SeTi (P4/mmm, #123) by DFT-PBEsol → transverse speed of sound in a polycrystal 3.979 km/s, elastic Debye temperature 520.9 K